DFT results

| Formula | Space group | Functional | Volume [Å³ per atom] |
|---|---|---|---|
| Mn2OSe | P4/mmm, No. 123 | r2SCAN+rVV10 | 15.6 |